RuRh$_3$ (P6$_3$/mmc), (0001)-oriented surface, 4.3 Å film by HISS => vacuum work function 5.3 eV
CaCu6O8 (Fm-3m), neutral O vacancy, 30-atom cell, from the pure elements by HSE (remark: doubtful: it includes the strain energy of another functional's geometry) => ΔE$_f$ 1.3 eV
Ti$_4$AlN$_3$ MAX phase, Al-site Ta, 12.5% Ta by HSE => calculated HOMO-LUMO energy gap ΔE$_{HL}$ 0.000 eV
NbReS$_2$Te$_2$ (Imm2), (110)-oriented surface, 15.3 Å film by PET-MAD-S 1.6 (machine-learned potential) => surface energy σ 0.5 J/m^2
Ba3Al2Sn2, (100) film, about 11 Å thick, with In for the outermost Al by rev-vdW-DF2 => vacuum work function 3.4 eV
Mg$_3$SSe$_2$ (Immm), (100)-oriented surface, 9.5 Å film by r²SCAN => calculated direct band gap 1.593 eV
SrPtZn (P-6m2), (11-20) surface, 8.6 Å film by HSE (remark: doubtful) => D(E) averaged from about 0.2 eV below to about 0.2 eV above E$_F$ 0.396 states/eV per atom
Mn3Al9Si (P63/mmc), Zn substituting for Al (13-fold site), 1 in 18 by r2SCAN+rVV10 => substitution energy 0.3 eV
ScZr$_3$In$_3$ (P6$_3$/m), (0001)-oriented surface, 9.8 Å film by r²SCAN => vacuum work function 4.0 eV
CoNiCu$_4$ (P3m1), (11$\bar{2}$0)-oriented surface, 7.5 Å film by AM05 => vacuum work function 4.1 eV
ordered MoS0.5Se0.5Te, substitutional Bi on the Se site in a sheet, substitution level 1/6 by r²SCAN => calculated largest spacing between adjacent energy levels near the Fermi level 0.855 eV, calculated HOMO-LUMO energy gap ΔE$_{HL}$ 0.227 eV
Nb$_4$SiBi$_2$ (I4/mcm) by GGA-PBEsol => D(E) averaged from about 0.4 eV below to about 0.4 eV above E$_F$ 0.585 states/eV per atom, Hill-averaged shear modulus G$_H$ 74.91 GPa, Young's modulus (Voigt–Reuss–Hill average) 187.7 GPa, stiffness matrix element C11 196.2 GPa, stiffness matrix element C12 74.00 GPa, stiffness matrix element C13 83.39 GPa
KAs (P2$_1$2$_1$2$_1$), (001)-oriented surface, 17.3 Å film by HSE => calculated bandgap 1.3 eV
LaCo$_2$P$_2$ (P4/nmm) by r²SCAN => cell volume per atom 15 Å3/atom
Sr$_2$NbSbO$_7$ (Cm) by DFT-LDA (remark: doubtful: it includes the strain energy of another functional's geometry) => heat of formation -2.9 eV per atom
Ga3AlPAs3 (P3m1), (11-20) surface, 7.9 Å film by GGA-PBEsol => electron affinity χ 3.9 eV